DFT results

r2SCAN+rVV10 gives CuSbSe in C2/m an incompressibility of 29 GPa. r2SCAN+rVV10 predicts that AlCuMg2Se4 in Pmn21 has an E_f of -1.08 eV/atom. DFT (r2SCAN) predicts that Ag6InSr2 in Cmcm has a mean energy for a set of vacant lattice sites of 0.79 eV. DFT (r2SCAN) predicts that Fe5GeNi6 in Immm has an E_f of -0.12 eV/atom. DFT (r2SCAN) gives SiTa in Fm-3m a density ρ of 10.30 g/cm3, an E_coh per atom of 6.36 eV/atom and a Fermi-level density of states of 0.532 per eV per atom. r2SCAN+rVV10 predicts that La5PTe4 in I4/mmm has an E_f of -1.84 eV/atom. band alignment in G0W0 (on r2SCAN's bands) predicts that the (010) surface plane of KNb4O18Sb5 in Cm has an ionisation energy of the most stable surface (G₀W₀) of 8.35 eV and a depth of the G0W0 quasiparticle conduction band edge below the vacuum level of 4.17 eV. DFT (r2SCAN) gives Co4LaTh in F-43m (non-spin-polarized) a volume of 15.4 A^3/atom.